DFT results

formula; space group; system; method; remark; result
SiH3Cl(ads) → SiH3(ads) + Cl(ads) on NiSi(010) (Ni/Si termination, b < a < c); -; -; RPBE//rev-vdW-DF2; -; "activation barrier from the adsorbed reactant 0.36 eV; energy of the transition state relative to the gas-phase reactant 0.14 eV"
NH2/NH-terminated amorphous Si3N4 (4.3 NH2/nm², 4.3 NH/nm²); -; "reaction N-H* + MoO2Cl2 → N-MoO2Cl* + HCl at a full inhibitor layer of HCOOH (bound by HCOOH + NH2* → CHO2* + NH3; 4.3 per nm²), at a gas pressure of 10 Pa, in a 1.16 nm² simulation cell"; transition-state theory on r2SCAN+rVV10; "not checked against measurements; an unconfirmed saddle; its edge-sharing tetrahedra may be unusually reactive; one patch of a glass that a learned potential made; the slab has a lower form; with estimated vibrations"; "log10 of the prefactor of the reaction from the adsorbed state in s⁻¹ (400 °C) 13.2; log10 of the rate constant of the reaction from the adsorbed state in s⁻¹ (400 °C) 4.7"
reaction of [TiOF3(OH)]²⁻ with HF in water to give [TiOF4]²⁻ and H2O; -; -; ωB97M-V/C-PCM//B3LYP-D4 with no outer waters; not checked against measurements, and ωB97M-V/SMD's mean absolute error on binding constants is 8.1 log units; log10 of the equilibrium constant at 25 °C 12.1
4H-silicon carbide; -; complex formed by substitutional Cl on the C site and interstitial O (Cl_C–O_i), lowest formation energy configuration for each q; DD-r2SCAN; not checked against measurements; "lowest principal value of the elastic dipole (positive if it expands the crystal) (charge +3, Fermi level at the valence band top) 11.4 eV; middle principal value of the elastic dipole (positive if it expands the crystal) (charge +3, Fermi level at the valence band top) 29.2 eV; highest principal value of the elastic dipole (positive if it expands the crystal) (charge +3, Fermi level at the valence band top) 48.4 eV"
amorphous Ga-Zn oxide (Ga:Zn = 1:5); -; "O atom (neighbours Ga at 1.84 Å (which has 3 O), Zn at 1.92 Å (3 O), Zn at 1.94 Å (4 O); 2.8 Å from the defect) at an O vacancy (charge +1; the missing O was bonded to 1 Ga and 3 Zn; nearest metals Ga at 1.8 Å, Zn at 2.3 Å, Zn at 2.3 Å, Zn at 2.4 Å and Zn at 3.5 Å)"; LAK on r2SCAN geometries; "not checked against measurements; a learned potential made the glass; this form is never the stable one in HSE06"; "isotropic ¹⁷O hyperfine coupling -52.1 MHz; principal ¹⁷O hyperfine value (smallest in size) -33.5 MHz; principal ¹⁷O hyperfine value (middle in size) -33.8 MHz; principal ¹⁷O hyperfine value (largest in size) -89.2 MHz"
monoclinic gallium oxide; -; complex formed by substitutional Li on the Ga site and interstitial H (Li_Ga–H_i), lowest formation energy configuration for each q; hybrid DFT (HSE06); "the supercell may bias an open shell's anisotropy; not checked against measurements"; "slope of the formation energy with tensile biaxial strain in the (001) plane (charge +1, Fermi level at the valence band top) -157 meV/%; slope of the formation energy with tensile strain under uniaxial stress along [100] (charge +1, Fermi level at the valence band top) -103 meV/%"
the reaction Ta(CH3CH(CH2)CH3)(CH3)3Cl* + H* → Ta(CH3)3Cl* + CH3CH(CH3)CH3* on Al-terminated Al3Ta(110); -; -; harmonic transition-state theory on optB88-vdW//rev-vdW-DF2; the same calculation in rev-vdW-DF2 missed its lab check on barriers; log10 of the backward rate constant in s⁻¹ (300 °C, per site at unit coverages) -9.5
Al(CH3)3Cl* dissociation into Al(CH3)2Cl* and CH3* on the Al/Ni-terminated NiAl(110) surface; -; -; r2SCAN+rVV10//rev-vdW-DF2; the same calculation in rev-vdW-DF2 missed its lab check; activation barrier from the adsorbed reactant 0.35 eV
GaN; P63mc; N vacancy at the threading mixed (a+c) dislocation, Burgers vector 1/3⟨11-23⟩, line along [0001], glide plane (1-100), lowest core structure found, one defect per 10.4 Å of line; HSE06 on r2SCAN geometries; "the same calculation in r2SCAN missed its lab check in Si; may not be converged with the cell's size; the clean core glided as it trapped holes"; "binding energy to the dislocation (positive if they attract, Fermi level 1 eV above the valence band) 2.90 eV; binding energy to the dislocation (positive if they attract, Fermi level 2.79 eV above the valence band) 3.43 eV"
a regular N atom near the interface of nitrided SiO2 on the polar faces of 4H-SiC; -; 1.1 Å into the amorphous SiO2 from interface 1, the Si face, (0001), of 4H-SiC against nitrided SiO2, total charge +1, reaction: H in a bond of the channel → H on the interface's N; hybrid DFT (HSE06); "one path at one site in one model; not checked against measurements"; forward barrier 0.44 eV
Cl_O defect in a-In-Zn-O (In/Zn = 1/1); -; O site with original O–In bond lengths of 2.10, 2.14, 2.17 and 2.18 Å, E_F at the CBM, referenced to ½Cl2 and ½O2; HSE06 (relaxed in HSE06); "a learned potential made the glass; not checked against measurements; one site in one model"; formation energy (charge +1) 1.75 eV
antipolar orthorhombic (Pbca) ZrO2 with Sc on 12.5% of the cation sites and Ta on 12.5% of the cation sites; -; stress-free, one quasi-random Zr24Sc4Ta4O64 cell; DFT (r2SCAN); not checked against measurements; energy relative to the polar Pca21 phase -10.1 meV per formula unit
bare TiN(100); -; "reaction RuO4 → RuO3* + O* at a full inhibitor layer of butylphosphonic acid (bound by BuPO3H2 → PC4H10O3* + ½ H2; 5.6 per nm²), less one molecule per cell,, 1.78 nm² cell, gas at 10 Pa"; transition-state theory on rev-vdW-DF2//r2SCAN+rVV10; "not checked against measurements; a surface atom is drawn up, over an unknown barrier; from a constrained structure, not a true saddle; its electronic state is in doubt; the adsorbed precursor is ionized, so this holds only at about one per cell; with estimated vibrations"; "log10 of the net rate per site in s⁻¹, ignoring competing reactions (150 °C) 4.3; log10 of the net rate per site in s⁻¹, ignoring competing reactions (250 °C) 4.3; log10 of the net rate per site in s⁻¹, ignoring competing reactions (350 °C) 4.2"
single Fe atom on freestanding monolayer 1H-MoSe2 with an O_Se substitutional defect in the upper face; -; at the saddle point for penetration through the sheet; r2SCAN+rVV10; -; "height above the sheet's mid-plane -0.01 Å; Bader charge of Fe 0.52 e; Hirshfeld moment of Fe 1.90 μB; net spin moment 2 μB; shortest Fe-O distance 2.12 Å; shortest Fe-Mo distance 2.26 Å"
NH adsorption complex on Si0.5Ge0.5(100)-(2x1) at an hydrogen coverage of one atom per dimer atom; -; coverage 0.82 per nm², reacted: NH2 (with H from the surface, on Si); RPBE-D3//r2SCAN+rVV10; "not checked against measurements; one random arrangement of the alloy; other products may be lower"; reactive adsorption energy from the gas (negative if exothermic) -4.56 eV
amorphous InGaZnO4 (cooled at 270 K/ps); -; O atom (bonded to 3 Ga at 1.86 to 1.91 Å), defect-free, quenched sample 2; HSE06 on r2SCAN geometries; "such values missed their lab check; a learned potential made the glass"; quadrupole coupling C_Q of ¹⁷O 5.50 MHz
NH3 adsorbed on fluorinated anatase TiO2(001), with 4.7 terminal F per nm²; -; coverage 0.78 per nm², intact; HSE06-D3//r2SCAN+rVV10; "not checked against measurements; the real surface's reconstruction is left out"; adsorption energy (negative if bound) -1.16 eV
Si(100)-(2×1), with one H on each dimer atom; -; etch step F2(g) → F (on a further Si and a further Si) + F (on its neighbour Si), with the surface's Si-Si parted (the first reaction of F2 near the Si-Si back bond of (*Si)2(*SiH)SiF), 1.18 nm² cell; r2SCAN+rVV10; "this method missed its lab check on barriers; another bond may react more easily; no saddle was found"; activation barrier (from the start of the path) 0.00 eV
amorphous HfO2 with 6.7 OH/nm²; -; "reaction HfCl4 → HfCl3* + Cl* at a full inhibitor layer of bis(dimethylamino)dimethylsilane (bound by SiMe2(NMe2)2 + H* → SiC4H12N* + C2H7N; 1.7 per nm²), less one molecule per cell,, at a gas pressure of 10 Pa, in a 1.19 nm² simulation cell"; transition-state theory on optB88-vdW//r2SCAN+rVV10; "not checked against measurements; one patch of a glass that a learned potential made; the product can fall back, so it assumes a further step that takes 1 s; with estimated vibrations"; "log10 of the net rate per site in s⁻¹, ignoring competing reactions (150 °C) -0.5; log10 of the net rate per site in s⁻¹, ignoring competing reactions (250 °C) -0.2; log10 of the net rate per site in s⁻¹, ignoring competing reactions (350 °C) 0.0"
gaseous Fe(OAc)2; -; name: bis(acetato)iron; binary-encounter-Bethe (BEB) theory on Hartree-Fock orbitals with an ωB97M-V threshold; "not checked against measurements; Hartree-Fock's electronic state may differ from DFT's"; "electron-impact ionization rate coefficient (Maxwellian electrons, kT = 2 eV) 1.3e-16 m³/s; electron-impact ionization rate coefficient (Maxwellian electrons, kT = 3 eV) 1.4e-15 m³/s; electron-impact ionization rate coefficient (Maxwellian electrons, kT = 5 eV) 1.2e-14 m³/s; electron-impact ionization rate coefficient (Maxwellian electrons, kT = 10 eV) 8.1e-14 m³/s"
an isolated pair of neutral Rb and I atoms; -; lowest electronic state found, positive if the I end is positive; scalar-relativistic r2SCAN; -; "dipole moment (2.2 Å apart) -6.25 D; dipole moment (2.4 Å apart) -7.40 D; dipole moment (2.6 Å apart) -8.43 D"
the reaction Al(CH3)2ClF* → Al(CH3)2F* + Cl* on Al/Ir-terminated IrAl(110); -; -; r2SCAN+rVV10//rev-vdW-DF2; "the same calculation in rev-vdW-DF2 missed its lab check; only an estimate, as no saddle converged"; activation barrier from the adsorbed reactant 0.46 eV
substrate-free Hf0.5Zr0.5O2 film 6 cation layers thick, cut parallel to the (010) plane of the monoclinic P21/c crystal; -; Hf and Zr planes interleaved one by one, top and bottom faces each gaining 1 O as peroxide per 27 Å² cell; r2SCAN+rVV10; "the same calculation in HSE06 missed its lab check; the k-mesh can miss a band edge"; ionisation energy (from the bulk band edge, mean of both faces) 8.12 eV
the gas-phase dissociation MoOBr⁺ → MoO + Br⁺; -; -; ωB97M-V//ωB97X-D3(BJ); not checked against measurements; dissociation energy at 0 K 7.58 eV